Simulation summary

elementary step *HN(CH3)2 → *N(CH3)2 + *H on tetragonal-phase MoSi2(110) with mixed Mo/Si termination; rev-vdW-DF2 (remark: this method missed its lab check); activation energy from the adsorbed reactant 1.33 eV; ETS relative to the gas-phase reactant -0.04 eV
reaction AlH(CH3)2* → AlH(CH3)* + CH3* on the Al/Ni termination of NiAl(110) precovered by CH3 at 5.3 per nm², in-plane cell area 0.94 nm²; rev-vdW-DF2 (remark: this method missed its lab check on clean surfaces' barriers); activation energy from the adsorbed reactant 0.55 eV; Ea of the reverse step, with the products adsorbed apart as the reference 0.23 eV; ETS relative to the gas-phase reactant -1.41 eV; TS energy shift, covered minus clean surface, gas-referenced -0.01 eV